Calculated properties

| Formula | Symmetry | Case | Method | Remark | Result |
|---|---|---|---|---|---|
| hexagonal close-packed Ti | - | +1.8% shear strain between [0001] and [1-100] | DFT (r2SCAN) | doubtful: differences from other cells or methods may come from unequal k-meshes, smearings or other settings; without LO-TO splitting | highest phonon wavenumber at q = 0 (without LO–TO splitting) 171 cm^-1 |
| Cd2SeS | Ima2 | - | revPBE | - | calculated VBM–CBM gap 0.80 eV |
| SnBaO2S | P4/mmm | at 10 GPa | PET-MAD-S 1.6 (machine-learned potential) | - | atomic volume 16.5 A^3/atom |
| TaTiC2 | R-3m | on the lattice of TiVC2 | DFT (PBEsol) | - | average nearest-neighbor distance ⟨d_NN⟩ 2.093 Å; average distance from the Ta site to its 6 nearest neighbors 2.129 Å |
| Al2PtCo2 | I4/mmm | - | DFT (PBE) | - | atomic volume 12.8 A^3/atom |
| Al3BSb4 | P-43m | -2% uniaxial strain along [001] | DFT (PBE) | - | crystal density 4.489 g cm⁻³; average nearest-neighbor distance ⟨d_NN⟩ 2.484 Å; shortest Sb–X distance (X in the first shell) 2.371 Å; longest Sb bond length in the first coordination shell 2.678 Å; mean strain normal to the load axis 0.669 % |
| PbKAs | P63/mmc | - | WC | - | D(E) averaged from about 0.2 eV below to about 0.2 eV above E_F 0.559 states/eV per atom |
| Ni3PtGeSi3 | Pm | - | DFT (PBEsol) | - | formation energy per atom -0.56 eV atom⁻¹ |
| NbV2TiO8 | Pmmm | - | AM05+U | - | total magnetic moment per atom 0.23 Bohr magnetons per atom |
| PbGaY | P-62m | - | DFT (PBEsol) | - | atomic volume 24.0 A^3/atom |
| RbN3 | P4/mmm | - | DFT (PBEsol) | - | lowest q = 0 optical phonon frequency ν_opt (minus sign if imaginary) 99.04 cm^-1; mean high-frequency relative permittivity 2.537; n_avg (long-wavelength limit, mean over directions) 1.593; birefringence Δn (n_e − n_o) 0.412 |
| Ta4ZrC5 | C2/m | +2.4% biaxial strain in the (001) plane | DFT (PBEsol) | - | atomic volume 11.6 A^3/atom |